DFT-LDA run on AlScCl₆ in R3 (remark: doubtful: it includes the strain energy of another functional's geometry) finished: energy of mixing ΔE_mix (reference states: ScCl₃ and AlCl₃, both in space group R-3) = 10.96 meV atom⁻¹